Within optB88-vdW, the (100) face of TaGa₂Al in I4/mmm (thickness t = 7.6 Å) (remark: doubtful: it includes the strain energy of another functional's geometry) is found to have a surface energy γ of 1.6 J/m².

A neutral Mn antisite on the As site in Sc₃Zr₃MnAs₂ in P31m (pure-element reservoirs, 27-atom supercell) was studied in DFT (PBEsol), where its E_form equals 3.7 eV.

Au₂Ag₃Cu₂ in Cmmm was studied in PET-OMAD-S (machine-learned potential), where its bulk elastic modulus equals 135 GPa.

Within DFT (r2SCAN), a neutral O interstitial defect in BaMg₂FeH₈ in P-3m1 (pure-element reservoirs, 36-atom supercell) is found to have an E_form of -3.6 eV.

CrAlSe₃ in P2₁/m was studied in rVV10, where its G_VRH equals 14.53 GPa, its Young's modulus (Voigt–Reuss–Hill average) equals 37.62 GPa, its maximum spin magnetic moment on a single atom equals 2.936 μB and its Voigt-Reuss-Hill Poisson ratio ν_VRH equals 0.294.

Within HSEsol, the (101) face of Zr₃Au₂In in P4/mmm (thickness t = 12.0 Å) is found to have a calculated bandgap energy of 0.0 eV.

A film with its surfaces parallel to the (111) planes of Cs₂MnBr₆ (thickness ≈ 12 Å, indices referred to the ordered cell, Rb substituted for the outermost Cs) was studied in DFT-LDA, where its magnetic moment equals 0.3 μ_B/atom.

Sb substituting for B in AgBC4N4 in P-43m (1 in 4) was studied in MACE-MPA-0+D3(BJ) (machine-learned potential), where its substitution energy E_sub equals 3.5 eV.

Rh-site Ni in A15 Cr₃Rh (sublattice concentration 1/8) was studied in r2SCAN+rVV10, where its density of states within about 0.4 eV of the Fermi energy equals 1.324 states/eV per atom.

Sn2TiSe6 in P-31m was studied in r2SCAN+rVV10 (remark: doubtful: it includes the strain energy of another functional's geometry), where its ΔH_f equals -0.6 eV per atom.

Within DFT (PBEsol), Pu₂O₃ in P-3m1 (remark: doubtful) is found to have a calculated bandgap energy of 0.0 eV.

The (110) face of ZnGa₄Al₅ in P2/m (thickness t = 6.1 Å) was studied in hybrid DFT (HSE06) (remark: doubtful), where its density of states within about 0.2 eV of the Fermi energy equals 0.352 states/eV per atom.

Vanadium-site Ge in pyrochlore Y₂V₂O₇ (sublattice concentration 1/8) was studied in DFT (PBEsol), where its substitution energy E_sub equals 1.7 eV.

The (010) face of LiAg₃Ru₂O₆ in C2/m (thickness t = 4.4 Å) was studied in r2SCAN+rVV10, where its magnetic moment equals 0.2 μ_B/atom.

Within r2SCAN+D3(BJ), a sheet of V2Sn2S5Se3 in Cm (1 layer) is found to have a density of states within about 0.2 eV of the Fermi energy of 0.301 states/eV per atom, a degree of spin polarisation around E_F of 69.43 % and a maximum spin magnetic moment on a single atom of 1.246 μB.

Zn-site Sn in Y₄Au₃Zn in P4/mmm (sublattice concentration 1/4) was studied in r2SCAN+rVV10 (remark: doubtful: it includes the strain energy of another functional's geometry), where its substitution energy E_sub equals -0.7 eV.

A (001) film of MgRuO4 (about 10 Å thick (on the ordered crystal's own axes), with Se for the outermost O) was studied in hybrid DFT (HSE06) (remark: doubtful), where its CBM depth below vacuum equals 5.4 eV.

Within hybrid DFT (HSE06), Ni-site Au (site 2 of 3) in Ni₈In₂Bi in P4/mmm (sublattice concentration 1/32) is found to have a density of states within about 0.4 eV of the Fermi energy of 0.513 states/eV per atom.

Within DFT (PBEsol), Ti₃MoIr₂ in Cmmm is found to have a density of states within about 0.2 eV of the Fermi energy of 0.436 states/eV per atom.

Within DFT (PBEsol), MgTiPt₆ in P4/mmm is found to have a density of states within about 0.4 eV of the Fermi energy of 0.568 states/eV per atom.

A neutral Ag vacancy (next to 2 Ag, 6 Hf and 3 Zn) in HfAgZn in P-62m (27-atom cell, from the pure elements) was studied in PET-MAD-S 1.6 (machine-learned potential), where its E_form equals 1.1 eV.

Within hybrid DFT (HSE06), a neutral As antisite on the Al site (site 3 of 3) in InGa₃Al₃As₇ in R3m (cell size N_atoms = 42) is found to have a calculated largest spacing between adjacent energy levels near the Fermi level of 0.462 eV, a calculated electronic gap between occupied and empty levels of 0.462 eV, a cell spin magnetic moment of 0.000 μB and a maximum spin magnetic moment on a single atom of 0.000 μB.

Sc₃In₃Ga₂N₈ in Cm was studied in DFT (r2SCAN), where its a-axis lattice constant equals 9.963 Å, its unit-cell parameter b equals 4.541 Å and its lattice constant c equals 9.152 Å.

Within hybrid DFT (HSE06), a neutral C vacancy (next to 3 Al and 3 Ta) in Al4Ta2C5 in C2/m (33-atom cell, from the pure elements) (remark: doubtful: it includes the strain energy of another functional's geometry) is found to have an E_form of 1.2 eV.

Within rVV10, NiNb₂S₄Se₂ in C2/m is found to have a bulk elastic modulus of 43 GPa.

LaFeSn₃ in I4mm was studied in AM05, where its density of states within about 0.4 eV of the Fermi energy equals 0.595 states/eV per atom.

Within HSE12, the (010) face of NaHgSe in C2/m (thickness t = 10.7 Å) (remark: doubtful: it includes the strain energy of another functional's geometry) is found to have a surface energy γ of 0.2 J/m².

Within hybrid DFT (HSE06), the (11-20) face of V₄AuAsN₂ in P-6m2 (thickness t = 7.5 Å) is found to have a density of states within about 0.2 eV of the Fermi energy of 0.443 states/eV per atom.

Within DFT (PBEsol), Ru substituting for Fe in Mn2FeNi in P4/mmm (1 in 8) is found to have a density of states within about 0.4 eV of the Fermi energy of 1.088 states/eV per atom, a degree of spin polarisation around E_F of 28.65 %, a cell spin magnetic moment of 58.58 μB and a maximum spin magnetic moment on a single atom of 2.834 μB.

Within DFT (PBEsol), a neutral H interstitial defect in Cu₈Sb in I4/mmm (27-site supercell, μ_Cu at the Cu-rich limit) is found to have an E_form of 0.3 eV.

Within DFT (PBEsol), In₂AlAs₂Sb in I-4m2 is found to have a V/N of 28 A^3/atom.

Within hybrid DFT (HSE06), K₄Pt₂TeSe₃ in Cm is found to have an E_mix (ref. K₂PtTe₂ and K₂PtSe₂, both Immm) of 10.93 meV atom⁻¹.